DFT results

Task: estimate the ωB97X-D3(BJ) result for gaseous SnH3(SiMe3)⁻ (doublet, anion of: trihydrido(trimethylsilyl)tin) (remark: the ion is at best metastable).
Answer: max. bond angle H-Sn-Si 161 degrees